First-principles data

formula; space group; system; functional; remark; lattice strain perpendicular to the (0001) planes [%]
rhombohedral SnGeSb2Te5; R3m; under biaxial strain of -1.2% in the (0001) plane; r2SCAN+rVV10; -; 1.193
rhombohedral VScAs2; R-3m; under biaxial strain of -1.6% in the (0001) plane; PBEsol; -; 1.606
rhombohedral AlIn4P2Sb3; R3m; under biaxial strain of +2.25% in the (0001) plane; PBEsol; -; -1.334
Ru3WO8; R-3; +2.4% biaxial strain in the (0001) plane; PBEsol; -; -2.517
trigonal ordered MoS0.5Se1.5; P-3m1; under biaxial strain of -1.6% in the (0001) plane; PBE+D3(BJ); -; 0.655
MgSiAs2; R-3m; +1% biaxial strain in the (0001) plane; PBEsol; -; -0.689
trigonal GST147; -; under biaxial strain of +2% in the (0001) plane; rVV10; -; -2.111
Ti5Ga4; P63/mcm; -1.6% biaxial strain in the (0001) plane; r²SCAN; -; 0.950
In3GaN4; P3m1; +1% biaxial strain in the (0001) plane; PBE; -; -0.644
rhombohedral VFeO3; R3c; under biaxial strain of -1.5% in the (0001) plane; r²SCAN; -; 1.467
trigonal AlGa2ScN4; P3m1; under biaxial strain of +3.6% in the (0001) plane; PBE; -; -2.575
rhombohedral PbSnCe2O6; R3; under biaxial strain of +3% in the (0001) plane; PBEsol; -; -1.024
rhombohedral Zn3Cd2S4Se; R3m; under biaxial strain of -2.4% in the (0001) plane; PBEsol; -; 1.689
trigonal Al3As2Sb; P3m1; under biaxial strain of -0.5% in the (0001) plane; r²SCAN; -; 0.216
Mn2NiAuSb2; R3m; -0.5% biaxial strain in the (0001) plane; PBE; -; 0.474
rhombohedral Al3InP2As2; R3m; under biaxial strain of -2.25% in the (0001) plane; PBEsol; -; 1.311
hexagonal lanthanum(III) oxide; P-3m1; under biaxial strain of +3% in the (0001) plane; PBEsol; -; -3.965
rhombohedral AlGa3As2Sb2; R3m; under biaxial strain of +1.5% in the (0001) plane; PBE; -; -0.719
Zn3S2Se; P3m1; +4.5% biaxial strain in the (0001) plane; r²SCAN; -; -2.589
rhombohedral Ti8C5; R-3m; under biaxial strain of -2.4% in the (0001) plane; PBE; -; 1.323
trigonal Ge11C; P3m1; under biaxial strain of +1.6% in the (0001) plane; r²SCAN; -; -0.566
Sn4GeS5Se5; P3m1; -4.5% biaxial strain in the (0001) plane; PBE+D3(BJ); -; 3.931
rhombohedral In2GeGa2Te5; R3m; under biaxial strain of -0.5% in the (0001) plane; PBEsol; -; 0.570
trigonal CoPd; P-3m1; under biaxial strain of -2% in the (0001) plane; PBE; not the ground state; 1.591